* aluminum nitride (AlN), substitutional chlorine on the nitrogen site, charge -1, spin 1/2, about Cs symmetry, nucleus: Al with 4 N at 1.92 to 2.03 Å, 2.69 Å from the atom with the most spin: PBEsol on HSE06 geometries Voronoi atomic spin population ρ 0.005 electrons
* Hf0.5Zr0.5O2 in the tetragonal P42/nmc structure with Ca replacing 3.12% of the cations, charge-balanced by vacancies on 1.56% of the O sites, zero pressure, one Zr16Hf15CaO63 SQS: r2SCAN (remark: not checked against measurements) ⟨ε∞⟩ 4.85
* C2H4 adsorbed on Si-terminated ZrSi2(021) (axes c < a < b): r2SCAN+rVV10//rev-vdW-DF2 (remark: the same calculation in rev-vdW-DF2 missed its lab check on binding energies) harmonic ΔG_ads at 200 °C, 10 Pa -0.21 eV, harmonic ΔG_ads at 300 °C, 10 Pa 0.04 eV, harmonic ΔG_ads at 400 °C, 10 Pa 0.30 eV
* gas-phase reaction Al(N(CH3)2)2Cl → Al(N(CH3)2)(CH3N)Cl + CH3: CCSD(T)//PBE0-D3(BJ) (remark: not checked against measurements) ΔrH(298 K) 364.8 kJ mol⁻¹
* gas-phase ion-pair formation e⁻ + SiF(OMe)3 → Si(OMe)3⁺ + F⁻ + e⁻: PBE0-D3(BJ)//ωB97X-D3(BJ) (remark: not checked against measurements) minimum energy thermochemically required for the reaction at 0 K 9.74 eV
* bare Ru(0001), reaction [C6H6N]* + RuCpEt(CO)2 → [C6H6N]Ru(C5H5)Et(CO)* + CO (RuCpEt(CO)2 = dicarbonyl(cyclopentadienyl)(ethyl)ruthenium) at a full inhibitor layer of aniline (bound by aniline → C6H6N* + ½ H2; 1.9 per nm²), 1.57 nm² cell, gas at 10 Pa: transition-state theory on optB88-vdW//r2SCAN+rVV10 (remark: not checked against measurements; with estimated vibrations) log10 k_fwd (k_fwd in s⁻¹, adsorbed reactant) at 250 °C -7.1
* 4H-silicon carbide (space group #186), substitutional fluorine on the carbon site, 4H polytype, charge 0, Cs symmetry, atom: the defect's F, with 1 Si as neighbours: r2SCAN ωE (stiffest axis, all other atoms clamped) 538 cm^-1, single-atom vibrational frequency along the axis of intermediate stiffness with all other atoms frozen 265 cm^-1, ν̃_E (softest axis, all other atoms fixed) 237 cm^-1
* gas-phase complex formed between HfI4 and Si(OCH3)(OSiH3)3 before they react to yield Hf(OSi(OSiH3)3)I3 and CH3I, singlet; second reactant: a molecular model of a methoxy group; surface modeled: silica: PW6B95-D3(BJ)//ωB97X-D3(BJ) (remark: not checked against measurements) 298 K enthalpy referenced to the isolated reactants -110.7 kJ mol⁻¹
* gas-phase formation of Sc(SiH3)Cl2 and HCl from ScCl3 and SiH4 by silylation: CCSD(T)//ωB97X-D3(BJ) (remark: not checked against measurements) ΔrH(298 K) 222.5 kJ mol⁻¹
* HCOOH* on Cl-precovered Mo(110), 8.9 Cl nm⁻², A = 1.12 nm²: rev-vdW-DF2 net Bader charge of the adsorbate -0.02 e, adsorption-induced work function change -0.15 eV, harmonic ν_max of the adsorbate 3474 cm^-1
* F_O defect in a-In-Ga-O (In/Ga = 3/1), O site, d(In–O) = 2.06, 2.07, 2.10 Å in the defect-free cell, EF = E_CBM, chemical potentials from ½F2 and ½O2: r2SCAN (remark: a learned potential made the glass; not checked against measurements; one site in one model; in a larger cell the conduction band may take its electrons) E^f (q = -1) 0.57 eV
* a-In–Ga–Zn–O with cation ratio In:Ga:Zn = 3:2:1, In atom (bonded to 5 O at 2.00 to 2.20 Å), quenched, defect-free, sample ID 1: HSE06 on r2SCAN geometries (remark: such values missed their lab check, which had only other elements; a learned potential made the glass) quadrupole coupling constant C_Q of ¹¹⁵In -159 MHz
* hydroxylated (-111) face of monoclinic-phase HfO2 bearing 2.3 terminal and 2.3 bridging OH groups per square nanometer, O atom (bonded to C, and to Hf of the surface) of intact adsorbed EtCOOH, adsorbate coverage of 0.76 per nm²: HSE06 ΔSCF on r2SCAN+rVV10 geometries (remark: its lab check passed, but had no case like this; at best metastable, as a reacted form is lower) EB(O 1s) (adsorbate-free surface E_vac = 0, calibrated to one experimental line) 537.43 eV, O 1s chemical shift referenced to the substrate's own O 1s line 2.24 eV
* (0001) surface of β-Si3N4 bearing 6.0 NH2 and 6.0 NH per square nanometer, band of the antisymmetric deformation of CH3 bonded to Si (4 modes per cell) at the reacting site after the step N-H* + SiMe2(NMe2)2 → N-SiMe2(NMe2)* + HNMe2, simulation cell of 1.5 nm²: PBEsol (remark: not checked against measurements; the product may have lower forms) per-cell infrared absorption intensity for light polarized normal to the surface 4.1 km/mol
* diffusion of the interstitial H along the Σ3 (112)[1-10] symmetric tilt grain boundary in CsCl-type IrAl: RPBE (remark: not checked against measurements) energy barrier to migration along [1-10] 0.81 eV, energy barrier to migration along [11-1] 1.00 eV, migration barrier along the easiest direction, referenced to bulk 0.26 eV, migration barrier in the easiest direction minus the bulk's, plus the segregation energy -0.67 eV
* the gas-phase ligand exchange Ni(CH2CHCH2)2 + Zn(C2H5)2 → Ni(CH2CHCH2)(C2H5) + Zn(CH2CHCH2)(C2H5): ωB97X-D3(BJ) molar reaction entropy ΔrS at T = 298 K and p = 1 bar 22.7 J/(mol K), ZPE contribution to the enthalpy of reaction -4.0 kJ mol⁻¹
* tantalum (Ta) (space group #229), nitrogen in an interstitial position, supercell with 108 lattice sites: r2SCAN (remark: not checked against measurements) stabilization energy relative to N sitting off-center in the Ta vacancy (positive if more stable, any replaced atom going to the bulk) 2.80 eV
* SiSiSi(ads) → Si2(ads) + Si(ads) on the Rh(111) surface: rev-vdW-DF2 (remark: not checked against measurements; an adsorbate's atoms are at most weakly bonded to each other) reaction energy with each species adsorbed separately -0.12 eV
* dried amorphous SiO2, with strained, exposed Si and 1.4 free OH per nm², P atom (in C4H10O3P; bonded to 3 O and C) of reacted BuPO3H2 (split into C4H10O3P (on Si) and H (on O)), coverage 0.69 per nm²: r2SCAN+rVV10 (remark: one small patch, and a learned potential made the glass; the surface is metastable, as it has a lower form; other products may be lower) min. P-O bond distance 1.48 Å, max. P-O bond distance 1.59 Å, P–C bond length 1.78 Å, height along the surface normal, measured from the adsorbate-free slab's topmost heavy atom 1.2 Å
* aqueous half-reaction [MoO2Cl2(H2O)2] + H⁺ + e⁻ ⇌ [MoOCl2(OH)(H2O)2]: r2SCAN-D4/SMD//B3LYP-D4 with 12 explicit outer waters (remark: the method's mean absolute error on like measurements is 0.30 V) E°_red (vs. SHE) 0.32 V
* a-In–Ga–Zn–O with cation ratio In:Ga:Zn = 3:1:2, O atom (neighbours Ga at 1.86 Å (which has 4 O), Zn at 1.87 Å (4 O), In at 2.16 Å (5 O); 3.18 Å from the defect) at an O vacancy (charge +1; the missing O was bonded to 1 In and 2 Zn; nearest metals In at 2.0 Å, Zn at 2.1 Å, Zn at 2.2 Å, In at 3.3 Å and Ga at 3.5 Å): LAK on r2SCAN geometries (remark: a learned potential made the glass; this form is never the stable one in HSE06) local s spin magnetization inside the PAW sphere 0.005 electrons, p contribution to the atom's net spin in its projector augmented-wave (PAW) sphere 0.075 electrons
* gaseous Hf(OMe), name: methoxohafnium: binary-encounter-Bethe (BEB) theory on Hartree-Fock orbitals with an ωB97M-V threshold (remark: not checked against measurements; its ionization threshold is unsure; Hartree-Fock's electronic state may differ from DFT's) total EI cross section (50 eV) 10.4 Å², total EI cross section (70 eV) 10.4 Å², total EI cross section (100 eV) 9.77 Å², total EI cross section (200 eV) 7.53 Å², total EI cross section (500 eV) 4.37 Å², total EI cross section (1000 eV) 2.64 Å²
* a-In–Ga–Zn–O with cation ratio In:Ga:Zn = 2:1:2, O atom (of a hydroxyl; neighbours Zn at 2.09 Å (which has 4 O), In at 2.19 Å (6 O), In at 2.20 Å (6 O); H at 0.998 Å; 1.0 Å from the defect) at interstitial H (charge +1; as a hydroxyl; nearest metals In at 2.6 Å, Zn at 2.7 Å, In at 2.7 Å, In at 2.7 Å and In at 2.8 Å): LAK on r2SCAN geometries (remark: such values missed their lab check; a learned potential made the glass; the sign means little, as η is near 1) ¹⁷O quadrupole coupling C_Q (eQV_zz/h) -4.83 MHz, asymmetry parameter η of the electric field gradient tensor 0.75
* CH3C(C)CH3 on Si-terminated Mo5Si3(110): rev-vdW-DF2 (remark: this method missed its lab check) formation energy referenced to gas-phase CH4 and H2 2.88 eV